Calculated properties

Q: What does revPBE give for Co3Pd3In2Sn2 (space group Pmm2) (on the lattice of Co3Pd3In2Bi2)?
A: The DOS within ~0.2 eV of E_F is 0.915 states/eV per atom, the spin polarization around the Fermi energy is -42.72 % and the largest on-site spin moment is 1.418 μB.

Task: estimate the r2SCAN result for hcp cobalt (space group P63/mmc, hexagonal).
Answer: DOS within ~0.2 eV of E_F 0.723 states/eV per atom, spin polarization around the Fermi energy -68.57 % and largest on-site spin moment 1.893 μB
As measured, it has an ordered moment of 1.72 μB (for Co, 0 K, neutron diffraction).

Task: estimate the PBEsol result for Zr2LiS4 (space group C2/m, monoclinic) (-2.4% isotropic strain within the (100) plane).
Answer: DOS within ~0.2 eV of E_F 0.281 states/eV per atom, E(ε) − E(0) 12.31 meV/atom and average in-plane stress (σ_xx + σ_yy)/2 (tensile > 0) -4.375 GPa

Q: What does PBEsol give for MnV2Si (space group Fm-3m, cubic)?
A: The DOS within ~0.2 eV of E_F is 1.362 states/eV per atom, the ⟨v_F⟩ is 2.383 10⁵ m/s and the largest on-site spin moment is 0.968 μB.

Q: What does PBEsol give for a two-dimensional (2D) nanosheet of ReWS3Se?
A: The DOS within ~0.2 eV of E_F is 0.479 states/eV per atom.

Task: estimate the PBE result for Sb2S2Te (space group I4/mmm, tetragonal) (at the lattice parameters of In2S2Te) (remark: doubtful).
Answer: DOS within ~0.2 eV of E_F 0.219 states/eV per atom

Task: estimate the r²SCAN+SOC result for CuPtTi2 (space group P4/mmm, tetragonal).
Answer: DOS within ~0.2 eV of E_F 1.175 states/eV per atom

Task: estimate the PBEsol result for Ga3Mg3K2 (space group R3m, rhombohedral).
Answer: DOS within ~0.2 eV of E_F 0.314 states/eV per atom

Q: What does LDA give for SrMnCoAs2 (space group I-4m2) (-1.6% biaxial strain in the (001) plane)?
A: The DOS within ~0.2 eV of E_F is 0.852 states/eV per atom, the spin polarization around the Fermi energy is -40.54 % and the largest on-site spin moment is 1.595 μB.

Task: estimate the r2SCAN result for Ga2NP (space group P-3m1, trigonal) (under an applied pressure of 1.5 GPa).
Answer: DOS within ~0.2 eV of E_F 0.257 states/eV per atom

Q: What does LAK give for Nb2AlLiO6 (space group Pmm2, orthorhombic) (under an applied pressure of 8 GPa)?
A: The DOS within ~0.2 eV of E_F is 0.276 states/eV per atom.

Task: estimate the PBE+D3 result for PbSr (space group Cmcm, orthorhombic) (+2% [100] uniaxial strain).
Answer: DOS within ~0.2 eV of E_F 0.437 states/eV per atom, ⟨v_F⟩ 4.401 10⁵ m/s, E(ε) − E(0) 2.042 meV/atom and uniaxial normal stress (compression negative) 0.966 GPa

Q: What does revPBE give for TiCdH3F3 (space group Pmmm, orthorhombic) (+2.4% [010] uniaxial strain)?
A: The DOS within ~0.2 eV of E_F is 0.133 states/eV per atom, the spin polarization around the Fermi energy is 74.49 % and the largest on-site spin moment is 0.374 μB.

Q: What does PBEsol give for MnVO4 (space group Cmmm)?
A: The DOS within ~0.2 eV of E_F is 0.484 states/eV per atom, the spin polarization around the Fermi energy is -27.77 % and the largest on-site spin moment is 2.588 μB.

Task: estimate the PBEsol result for TiZrHfN3 (space group P3m1, trigonal) (+2.25% (0001) biaxial strain, out-of-plane dimension fixed).
Answer: DOS within ~0.2 eV of E_F 0.363 states/eV per atom, E(ε) − E(0) 20.14 meV/atom and average in-plane stress (σ_xx + σ_yy)/2 (tensile > 0) 12.91 GPa

Q: What does LDA give for a two-dimensional (2D) nanosheet of WRe3S4Se4?
A: The DOS within ~0.2 eV of E_F is 0.339 states/eV per atom.

Task: estimate the TPSS result for GaP (space group P63/mmc).
Answer: DOS within ~0.2 eV of E_F 0.371 states/eV per atom, ⟨v_F⟩ 7.264 10⁵ m/s and energy difference ΔE with respect to the wurtzite phase 407.7 meV/atom

Task: estimate the PBE result for a two-dimensional (2D) nanosheet of MoNbS4 (biaxial strain ε_∥ = +2%).
Answer: DOS within ~0.2 eV of E_F 0.444 states/eV per atom, E(ε) − E(0) 10.20 meV/atom and avg. in-plane σ_2D (tension > 0) 2.715 N/m

Q: What does PBE give for SnAg2Cd (space group Fm-3m, cubic)?
A: The DOS within ~0.2 eV of E_F is 0.313 states/eV per atom and the ⟨v_F⟩ is 11.46 10⁵ m/s.

Task: estimate the LAK result for Pb2Si (space group Imm2, orthorhombic) (under an applied pressure of 4 GPa).
Answer: DOS within ~0.2 eV of E_F 0.150 states/eV per atom

Q: What does r2SCAN give for Zr2S2SeTe (space group P3m1)?
A: The DOS within ~0.2 eV of E_F is 0.442 states/eV per atom.

Q: What does PBE give for NbZrHfN3 (space group P3m1, trigonal) (uniaxial ε_[0001] = +4.5%, ε_⊥ = 0)?
A: The DOS within ~0.2 eV of E_F is 0.363 states/eV per atom, the E(ε) − E(0) is 29.01 meV/atom and the uniaxial normal stress (compression negative) is 17.31 GPa.

Task: estimate the LDA result for MoCr2N3 (space group Immm, orthorhombic).
Answer: DOS within ~0.2 eV of E_F 0.627 states/eV per atom, spin polarization around the Fermi energy 23.96 % and largest on-site spin moment 1.764 μB

Task: estimate the PBEsol result for niobium nitride (NbN) (space group Fm-3m, cubic).
Answer: DOS within ~0.2 eV of E_F 0.502 states/eV per atom

Q: What does LDA give for SbNiS3 (space group C2/m, monoclinic) (under an applied pressure of 1.5 GPa)?
A: The DOS within ~0.2 eV of E_F is 0.483 states/eV per atom.

Task: estimate the r2SCAN result for AuMn3La2Si4 (space group P-4m2, tetragonal) (+1.5% isotropic strain within the (001) plane).
Answer: DOS within ~0.2 eV of E_F 0.532 states/eV per atom, spin polarization around the Fermi energy -13.33 % and largest on-site spin moment 3.531 μB

Task: estimate the LAK result for IrMgSb2 (space group R3m, rhombohedral).
Answer: DOS within ~0.2 eV of E_F 0.525 states/eV per atom and ⟨v_F⟩ 5.378 10⁵ m/s

Q: What does LDA give for AlTiO3 (space group R3c, rhombohedral)?
A: The DOS within ~0.2 eV of E_F is 0.496 states/eV per atom, the spin polarization around the Fermi energy is 88.28 % and the largest on-site spin moment is 0.665 μB.

Q: What does PBE give for ZrTiN2 (space group R-3m)?
A: The DOS within ~0.2 eV of E_F is 0.407 states/eV per atom, the ⟨v_F⟩ is 6.579 10⁵ m/s and the energy relative to the C2/m phase is -12.27 meV/atom.

Q: What does rev-vdW-DF2 give for MoTaN2 (space group P-6m2, hexagonal)?
A: The DOS within ~0.2 eV of E_F is 0.459 states/eV per atom and the ⟨v_F⟩ is 4.709 10⁵ m/s.

Q: What does SCAN give for hcp palladium (under an applied pressure of 4.5 GPa)?
A: The DOS within ~0.2 eV of E_F is 2.148 states/eV per atom and the ⟨v_F⟩ is 2.496 10⁵ m/s.

Task: estimate the PBE result for antifluorite magnesium plumbide (-1% [110] uniaxial strain).
Answer: DOS within ~0.2 eV of E_F 0.098 states/eV per atom, E(ε) − E(0) 0.429 meV/atom and uniaxial normal stress (compression negative) -0.523 GPa